[MS-PBEl] La2Zn2In (space group #127): electronic density of states near the Fermi level (within about 0.4 eV) = 0.800 states/eV per atom
[HISS] Zr2Pd3NiAl2 (space group #156), (11-20) facet, 4.2 Å thin film: electronic density of states near the Fermi level (within about 0.2 eV) = 0.514 states/eV per atom
[HSE06 hybrid DFT] L12 YPd3, (111) facet, 9.4 Å thin film (remark: doubtful: it includes the strain energy of another functional's geometry): surface energy = 1.42 J/m^2
[DFT-LDA] La2ScTe2S2 (space group #139), (100) facet, 7.2 Å thin film: computed electronic band gap = 0.00 eV
[r2SCAN meta-GGA] Ca6MgGa (space group #139), neutral Mg vacancy, supercell size: 32 atoms, reference: pure elements: defect formation energy = 0.32 eV
[PET-OMat-S+D3(BJ) (machine-learned potential)] tetragonal H4NBr, two-dimensional (2D) nanosheet, 2-layer slab: cleavage energy Ecl = 0.32 J/m^2
[HSE06 hybrid DFT] ordered Ga0.2Al0.8As0.8Sb0.2 (space group #119), (100) facet, 6.1 Å thin film: ionization energy = 5.30 eV
[TM] MoIr3O8 (space group R-3), neutral O vacancy (next to 3 Ir), 24-atom cell: electronic density of states near the Fermi level (within about 0.4 eV) = 0.346 states/eV per atom
[PBEsol+SOC] VFe4AlSi2 (space group #166), (11-20) facet, 3.9 Å thin film (remark: doubtful): maximum local spin moment = 1.709 Bohr magnetons, maximum absolute m_orb over all atomic sites = 0.044 Bohr magnetons
[PET-MAD-S 1.6 (machine-learned potential)] Sc2In2S (space group #166): second-order elastic constant C44 = 13.79 GPa, Poisson's ratio (Hill) = 0.330, vL (polycrystal) = 4.315 km s⁻¹, isotropic aggregate VS = 2.173 km s⁻¹, Debye characteristic temperature from elastic data = 257.6 K
[LAK] Ca4Cd3HgGe4 (space group I-42m) (remark: doubtful: it includes the strain energy of another functional's geometry): enthalpy of formation = -0.33 eV per atom
[rVV10] TiPt3S8 (space group #164), Bi at the Pt position (site 1 of 2), 1-in-12 replacement: electronic density of states near the Fermi level (within about 0.4 eV) = 0.240 states/eV per atom
[DFT (PBEsol)] Hf2Pd3Ag (space group P4mm): lowest zone-centre optic mode frequency (negative when imaginary) = 79.27 cm-1
[DFT (PBEsol)] ordered Rb0.5Na0.5PbSb0.75As0.25 (space group #8): isotropic aggregate VS = 1.345 km s⁻¹, Debye characteristic temperature from elastic data = 137.0 K
[r2SCAN+SOC] Hf2ZrC3 (space group #139), (110) facet, 6.9 Å thin film (remark: doubtful: it includes the strain energy of another functional's geometry): surface energy = 1.85 J/m^2
[optB88-vdW] BaYBSe4 (space group #11), Cl at the Se position (site 1 of 3), 1-in-16 replacement (remark: doubtful: it includes the strain energy of another functional's geometry): substitution energy E_sub = -0.45 eV